Computed values

formula; case; method; remark; quadrupole coupling C_Q of ¹⁷O [MHz]; field-gradient asymmetry η
low-density a-InGaZnO₄ (ρ = 5.53 g/cm³); "O atom (neighbours Ga at 1.85 Å (which has 4 O), In at 2.07 Å (4 O), In at 2.16 Å (5 O); 2.84 Å from the defect) at an O vacancy (charge +2; the missing O was bonded to 1 In, 1 Ga and 1 Zn; nearest metals Ga at 1.8 Å, Zn at 1.8 Å, In at 2.2 Å, Zn at 2.8 Å and Zn at 3.3 Å)"; HSE06 on r2SCAN geometries; "such values missed their lab check; a learned potential made the glass; the sign means little, as η is near 1"; -6.27; 0.98